Formula & Symmetry & Functional & Magnetic moment [μB per atom] \\
\hline
Sr5Cr2VO10 & I4mm & r²SCAN & 0.10 \\